| compound | case | functional | result |
|---|---|---|---|
| intermediate, oxidation of Si-Si in Si(SiH3)(OH)2-SiH3 by H2O2 (aq), cluster model of Si | 4 further explicit waters, etchant at 1 mol/L, multistep oxidation; at this point: adduct | B3LYP-D4/C-PCM | length of the Si–Si bond to the leaving group 2.370 Å |
| third transition state in the aqueous cleavage of the Si-Si bond of SiH3-SiH3 (a cluster model of silicon) by water | 6 further explicit waters, in pure water, associative path; at this point: H transfer | B3LYP-D4/C-PCM | length of the Si–Si bond to the leaving group 4.149 Å; imag. freq. (abs. value) 183 cm-1 |
| second transition state in the aqueous cleavage of the Si-Si bond of SiF3-SiH2PH2 (a cluster model of phosphorus-doped silicon) by water | 3 further explicit waters, in pure water, associative path; at this point: Si-Si breaks and H transfer | B3LYP-D4/C-PCM | length of the Si–Si bond to the leaving group 3.299 Å; imag. freq. (abs. value) 162 cm-1 |
| third transition state in the aqueous cleavage of the Si-Si bond of Si(SiH3)3-SiH3 (a cluster model of silicon) by water (helped by H3PO4) | 3 further explicit waters, etchant at 1 mol/L, associative path; at this point: 2 H transfers | B3LYP-D4/C-PCM | length of the Si–Si bond to the leaving group 3.981 Å; imag. freq. (abs. value) 684 cm-1 |